{"formula": "Cu5Sn", "sg": "C2/m", "xc": "MACE-MPA-0 (machine-learned potential)", "atomic volume [Å3/atom]": 13.6}
{"formula": "PdMoO4", "sg": "P2/c", "xc": "r²SCAN", "atomic volume [Å3/atom]": 11.5}
{"formula": "Ta4N3", "sg": "I4/mmm", "xc": "MS-B86bl", "atomic volume [Å3/atom]": 11.7}
{"formula": "ZnHfO3", "sg": "Amm2", "xc": "WC", "atomic volume [Å3/atom]": 16.9}
{"formula": "MgAu2SnS4", "sg": "P-42m", "xc": "GGA-PBEsol", "atomic volume [Å3/atom]": 23.0}
{"formula": "SrAuSeF", "sg": "P4/nmm", "xc": "r²SCAN", "atomic volume [Å3/atom]": 20.0}
{"formula": "CaAgAuGeS4", "sg": "C2", "xc": "r²SCAN", "atomic volume [Å3/atom]": 23.1}
{"formula": "RhCo5Ni4", "sg": "P3m1", "xc": "GGA-PBEsol", "atomic volume [Å3/atom]": 10.8}